Calculated properties

Compound	Symmetry	System	Method	Remark	Result
SiH2CH3 adsorbed on the O-precovered (12.9 nm⁻²), Si-terminated (112) surface of tetragonal WSi2	-	slab cell with a surface area of 1.24 nm²	rev-vdW-DF2	this method missed its lab check on clean surfaces; the surface itself rearranges; an adsorbed state may be short-lived; may include a further rebuilding of the surface	adsorption energy penalty vs. the clean surface (positive = weaker binding) 0.61 eV
amorphous multicomponent oxide with In, Ga and Zn cations in a mole ratio of 5:1:6	-	O atom (bonded to 4 Zn; 3.81 Å from the defect) at interstitial H (charge -1; as a hydroxyl; nearest metals Zn at 2.3 Å, Zn at 2.6 Å, In at 2.7 Å, In at 2.9 Å and In at 2.9 Å)	r²SCAN	not checked against measurements; a learned potential made the glass; it may ionize in a larger cell; metals trap two of the electrons, and in HSE06 such forms are almost never as stable as charge +1; includes a lasting rearrangement of the glass; without the cell's charged background, about 0.2 eV higher per unit of positive charge; with the core hole its sign may differ	initial-state O 1s binding energy relative to the average for oxygen in the defect-free film 0.42 eV; initial-state oxygen 1s core-electron binding energy minus that of the same atom without the defect -0.15 eV
bond-breaking step MoOCl4* → MoCl4* + oxygen adatom on molybdenum (110) with a preadsorbed CO density of 5.3 nm⁻²	-	slab cell with a surface area of 1.12 nm²	optB88-vdW//rev-vdW-DF2	the same calculation in rev-vdW-DF2 missed its lab check on clean surfaces' barriers; the saddle has no imaginary mode on a rigid slab; the layer rearranges into a higher form than its reference, and a lower one may exist; any barrier to entering the layer is left out; further bonds break past the saddle; the top lies below the separated reactants or products	transition-state energy referenced to the vapor-phase reactant -5.23 eV
Ga-Zn-O in the amorphous phase (Ga:Zn at. ratio 1:1)	-	H atom (of a hydroxyl; nearest O at 0.977 and 1.74 Å; its O has Zn at 1.92 Å (which has 3 O), Zn at 1.96 Å (4 O), Zn at 2.38 Å (6 O)) at interstitial H (charge -1; as a hydroxyl; nearest metals Zn at 2.4 Å, Zn at 2.5 Å, Ga at 2.6 Å, Ga at 2.7 Å and Zn at 2.7 Å)	r²SCAN	such values missed their lab check, which had only other elements; a learned potential made the glass; metals trap two of the electrons; includes a lasting rearrangement of the glass	C_Q(²H) 0.248 MHz; η_Q 0.04
In-Ga-O in the amorphous phase (In:Ga at. ratio 1:5)	-	O atom (bonded to 3 Ga; 2.98 Å from the defect) at an O vacancy holding one H (charge -1; as H on metal; the missing O was bonded to 3 Ga; nearest metals Ga at 1.9 Å, Ga at 2.1 Å, Ga at 2.2 Å, Ga at 3.2 Å and Ga at 3.3 Å)	r²SCAN	not checked against measurements; a learned potential made the glass; metals trap two of the electrons, and in HSE06 such forms are almost never as stable as charge +1; without the cell's charged background, about 0.2 eV higher per unit of positive charge; with the core hole its sign may differ	initial-state O 1s binding energy relative to the average for oxygen in the defect-free film -0.86 eV; initial-state oxygen 1s core-electron binding energy minus that of the same atom without the defect -0.11 eV
Ru(acac)2(CO)2* → Ru(acac)(CO)2* + acac* step on Ru(10-15) with 8.9 H per 100 Å² preadsorbed	-	1.69 nm² cell, acac: acetylacetonate	r²SCAN+rVV10//rev-vdW-DF2	the same calculation in rev-vdW-DF2 missed its lab check on clean surfaces' barriers; the barrier may be too high, as the path starts above the reactants' lowest state; any barrier to entering the layer is left out; DFT didn't follow the whole path	transition-state energy referenced to the vapor-phase reactant -2.72 eV
clean Al(111)	-	reaction WCl5 → WCl4* + Cl* (dissociative adsorption), in-plane supercell area 1.10 nm²	r²SCAN+rVV10	-	transition-state Bader charge of the reacting Al atom 0.46 e; transition-state Bader charge of the reacting W atom 0.43 e; transition-state Bader charge of the reacting Cl atom -0.81 e
In on Ni's site in amorphous Ni60Nb40	-	mean over sites	r²SCAN	not checked against measurements; a learned potential made the glass; only 2 sites gave a value	ΔE_sub, reference: bulk In, bulk Ni 1.14 eV
orthorhombic TiSi2	Fddd	free-standing (001) nanofilm (thickness 2.98 nm), a < b < c, 14 atomic layers thick, ordered N adlayer on the top surface at 5.1 atoms/nm²	r²SCAN	magnetic here, unlike the bulk, perhaps spuriously; functionals differ widely on its moments	largest atomic moment, m_max 0.43 μ_B; lowest site magnetic moment (largest moment taken as positive) 0.00 μ_B; net total of the atom-resolved magnetic moments (43-atom cell) 0.58 μ_B
bare m-ZrO2(-111)	-	band of the Mo-O stretch of O bonded to Mo and Zr (the higher in wavenumber of 2 such; one mode per cell) at the reacting site after the step MoO2Cl2 → MoO2Cl* + Cl*, 1.3 nm² per periodic cell	r²SCAN+rVV10	the product may have lower forms	mean length of the bonds involved in the stretch 1.723 Å; Cartesian interatomic force constant along the bond 40.7 eV/Å²
bixbyite In2O3	Ia-3	Ge on In's site next to Mg on In's site, charge 0, on the In site with 6 O at 2.18 Å and the In site with 6 O at 2.13 to 2.23 Å, atom: O with 1 Ge at 1.91 Å, 2 In at 2.17 to 2.23 Å and 1 Mg at 2.38 Å, 1.9 Å from the defect	r²SCAN	-	ground-state partial charge on oxygen from Bader analysis -1.32 e; change in O Bader charge relative to the perfect crystal -0.03 e
SiO2/Si(001) stack (structure 3)	-	Si atom (bonded to 2 O at 1.67 Å, 1 B at 1.95 Å and 1 Si at 2.39 Å; bonded to the added B; 0.4 Å into the amorphous SiO2 from the interface) at a Si dangling bond (backed by three Si, a centre of the Pb family) with B in place of the Si (charge -1; spin moment 1 μB; 1.1 Å into the Si from the interface) in a stack	HSE06 ΔSCF	atoms' shifts narrowly missed their lab check; one small model of the interface; the mean of any spin-split line; the frozen core made Si's shifts 12% too large in test molecules; includes this model's interface dipole	Si 2p CLS vs. the average BE inside defect-free Si 1.02 eV
rutile TiO2 supercell (16 formula units) with 1 Nd and 1 Ta substituting for Ti atoms	-	most stable configuration found, cell and ions fully relaxed, Cm symmetry	LDA	not checked against measurements; the rutile cell is partly reconstructed; the rutile cell can't hold a distortion that may lower it; 4f levels left out	theoretical band gap 1.8 eV
In-Ga-O in the amorphous phase (In:Ga at. ratio 3:1)	-	In atom (with a share of the trapped electrons; neighbours O at 2.18, 2.24, 2.29 and 2.33 Å; nearest metal In at 3.00 Å; 2.67 Å from the defect) at an O vacancy holding one H (charge -1; as H on metal; the missing O was bonded to 3 In and 1 Ga; nearest metals In at 2.1 Å, In at 2.2 Å, Ga at 2.5 Å, In at 2.7 Å and In at 3.6 Å)	r²SCAN	not checked against measurements; a learned potential made the glass; it may ionize in a larger cell; metals trap two of the electrons, and in HSE06 such forms are almost never as stable as charge +1; without the cell's charged background, about 0.2 eV higher per unit of positive charge; with the core hole its sign may differ	initial-state In 1s binding energy relative to the average for indium in the defect-free film 0.40 eV; initial-state indium 1s core-electron binding energy minus that of the same atom without the defect 0.01 eV
cubic C	Fd-3m	interstitial Cu atom at an intrinsic stacking fault (ISF) on (111), charge state +1, relative to its most stable bulk site	HSE06 on r²SCAN geometries (VASP)	not checked against measurements	E_site at d = 1.1 Å from the fault center (next to 6 C) -1.340 eV
ordered Hf0.5Zr0.5O2	Pc	carbon–scandium complex (CO–ScHf), polar orthorhombic phase, Hf and Zr in alternate (001) planes, charge 0, spin 1/2, on the O site with 2 Hf and 1 Zr at a mean 2.11 Å, about C1 symmetry, nucleus: Sc with 6 O at 2.03 to 2.28 Å and 1 C at 2.26 Å, part of the defect, 2.26 Å from the atom with the most spin	PBEsol on HSE06 geometries	not checked against measurements; this charge is never the stable one	C_Q(⁴⁵Sc) 23.7 MHz
In-Zn-O in the amorphous phase (In:Zn at. ratio 5:1)	-	In atom (bonded to 6 O; 3.83 Å from the defect) (the higher in coupling of 2 such) at an O vacancy holding one H (charge +1; as H on metal; the missing O was bonded to 2 In and 1 Zn; nearest metals Zn at 1.9 Å, In at 2.2 Å, In at 2.6 Å, Zn at 2.7 Å and In at 3.3 Å)	HSE06 on r²SCAN geometries	such values missed their lab check, which had only other elements; a learned potential made the glass; includes a lasting rearrangement of the glass	¹¹⁵In quadrupole coupling C_Q (eQV_zz/h) 270 MHz
(001)-(2×1) surface of Ge, clean away from the reaction site	-	reaction NH2* → NH* + H* (decomposition of an adsorbed fragment; the group's H moves to a surface Ge atom that is two bonds from its site, and its N atom bonds to a surface Ge atom that is bonded to its site) at neighbouring atoms of two dimers in one row (Ge-NH2 and Ge-H), in-plane supercell area 2.56 nm²	r²SCAN+rVV10	not checked against measurements	reaction energy for forming the product at the most favorable site found 0.28 eV
cubic OsSi	Pm-3m	free-standing [111] NW (diameter 0.87 nm), 24 atoms/cell, cell formula Os12Si12	r²SCAN	not checked against measurements	energy per atom relative to the bulk crystal at 0 K 0.869 eV per atom; excess energy per unit nominal surface area at 0 K 2.39 J/m2
Mo(110)/w-Al0.75Y0.25N(0001)/Mo(110) capacitor in short circuit	-	8 cation planes thick, ordered alloy with zigzag chains of the rarer cation, bcc Mo strained to fit the film, single domain, at the interface that the polarization points toward	r²SCAN+rVV10	not checked against measurements; the electrode is strained by up to 5.1%; an interface reacted; the film reconstructed here	areal density of Y(film)–Mo(electrode) contacts 13.4 per nm²; smallest interatomic separation between film-side Y and electrode-side Mo 2.91 Å; mean separation of film Y and electrode Mo atoms in contact across the interface 3.50 Å
SiH2I2 on the N(CH3)2-modified Mo3Si(110) slab (silicon termination, initial N(CH3)2 surface density 3.7 per nm²)	-	slab cell with a surface area of 1.35 nm²	rev-vdW-DF2	this method missed its lab check on clean surfaces; the layer rearranges into a higher form than its reference, and a lower one may exist; the search may have missed a lower arrangement of the layer	chemisorption or physisorption energy (negative if bound) -1.30 eV
phosphorus-doped InSb (F-43m) with a dopant concentration of 4.5×10²⁰ atoms/cm³ (3.12% of the antimony replaced)	-	neutral dopant repeated periodically, cell clamped at the dopant-free r2SCAN+rVV10 lattice, SO coupling ignored	TASK on r²SCAN geometries	not checked against measurements	ΔE_VBM (doped minus undoped, host cores aligned) -0.027 eV; spectral weight retained by the valence band edge 98 %; VBM weight on P 1.1 %; ΔE_CBM (doped minus undoped, host cores aligned) -0.085 eV; unfolded spectral weight of the conduction band minimum 97 %; P contribution to the conduction band minimum 2.2 %
antiparallel-stacked CdBr2 bilayer in the AbC AcB configuration	-	site letters run upward through the stack, cations lowercase and anions uppercase	optB86b-vdW	not checked against measurements; sensitive to the choice of valence shells	vertical distance between the nearest atomic planes of adjacent layers 3.155 Å
ferroelectric orthorhombic HfO2	-	aluminum–nitrogen complex (AlHf–NO), charge +3, spin 1/2, on the O site with 3 Hf at a mean 2.10 Å, about C1 symmetry, nucleus: Hf with 7 O at 2.09 to 2.25 Å, 3.17 Å from the atom with the most spin	HSE06	the electron may be partly the host's own	N↑ − N↓ in the atom's Voronoi cell 0.004 electrons; site-projected net spin of p character (PAW sphere) 0.001 electrons; d-projected spin magnetization within the atom's PAW sphere 0.004 electrons